DFT results

When a (100) slab of orthorhombic TaPt$_2$ [Pnma] is calculated with r2SCAN meta-GGA, the surface energy is 2.2 J/m².
When a (001) slab of monoclinic magnesium metavanadate (MgV$_2$O$_6$) [C2/m] is calculated with r2SCAN meta-GGA, the surface energy is 0.5 J/m².
We ran r2SCAN+U on a (111) slab of trirutile nickel tantalate and found that its surface energy is 1.4 J/m².
We ran r2SCAN meta-GGA on a (312) slab of tetragonal Nb$_5$Re$_2$Os [I4/mmm] and found that its surface energy is 3.1 J/m².
We ran r2SCAN+rVV10 on the (311) surface of Pt6CuTe [Fm-3m] and found that its surface energy is 1.2 J/m².
We ran r2SCAN+rVV10 on the (001) surface of BiInSe2 [P21/m] and found that its surface energy is 0.3 J/m².
When a (011) slab of modderite (cobalt arsenide) is calculated with r2SCAN meta-GGA, the surface energy is 1.0 J/m².
When the (10-12) surface of ZrVZn4 [P63mc] is calculated with r2SCAN meta-GGA, the surface energy is 1.8 J/m².
When a (20$\bar{2}$1) slab of hexagonal lutetium oxysulfide (Lu$_2$O$_2$S) [P6$_3$/mmc] is calculated with r2SCAN meta-GGA (remark: may be polar), the surface energy is 1.3 J/m².
When a (001) slab of tetragonal Ni$_{13}$Pd$_5$In$_6$N$_4$ [P4/mmm] (nonmagnetic calculation) is calculated with r2SCAN meta-GGA, the surface energy is 1.3 J/m².
We ran r2SCAN meta-GGA on the (110) surface of LiMgOF [P4/mmm] and found that its surface energy is 0.9 J/m².
When a (10$\bar{1}$1) slab of hexagonal Na$_3$IrAu$_2$Sn$_3$ [P$\bar{6}$2m] is calculated with r2SCAN meta-GGA, the surface energy is 0.7 J/m².